Y₂H₂SeS₃ [#6], ε = +1.5% along [010], all other strain components zero
functional: r2SCAN+D3(BJ)
avg. NN distance r_NN: 2.051 Å
shortest Se–X distance (X in the first shell): 2.755 Å
d_max from Se to its first coordination shell: 2.896 Å

Mg2Si [Fm-3m], +4.5% shear strain between [001] and [110]
functional: r2SCAN meta-GGA
avg. NN distance r_NN: 2.693 Å
shortest Si–X distance (X in the first shell): 2.693 Å
d_max from Si to its first coordination shell: 2.791 Å

Ta₂Sn [#194], using the Ta₂Al cell parameters
functional: GGA-PBEsol
avg. NN distance r_NN: 2.684 Å
mean distance d_avg of the 11 nearest atoms from the Sn site: 2.854 Å

HfZrInAl [#99], using the HfTiInAl cell parameters
functional: r2SCAN meta-GGA
avg. NN distance r_NN: 2.898 Å
mean distance d_avg of the 12 nearest atoms from the Zr site: 2.992 Å

CaNiLiGa [#160], using the SrNiLiGa cell parameters
functional: r2SCAN meta-GGA
avg. NN distance r_NN: 2.635 Å
mean distance d_avg of the 11 nearest atoms from the Ca site: 3.242 Å

ordered Mg₀.₇₅Zn₀.₂₅O [#25], +3% biaxial strain parallel to (001), zero out-of-plane strain
functional: r2SCAN meta-GGA
avg. NN distance r_NN: 2.032 Å
shortest Mg–X distance (X in the first shell): 2.026 Å
d_max from Mg to its first coordination shell: 2.173 Å

Tl₆WO₁₂ [#148], using the Sc₆WO₁₂ cell parameters
functional: r2SCAN meta-GGA
avg. NN distance r_NN: 1.980 Å
mean distance d_avg of the 6 nearest atoms from the Tl site: 2.170 Å

Pb₅Ge₂S₅Se₂ [#160], using the Pb₅Sn₂S₅Se₂ cell parameters
functional: HSE06 hybrid DFT
avg. NN distance r_NN: 2.844 Å
mean distance d_avg of the 6 nearest atoms from the Ge site: 2.907 Å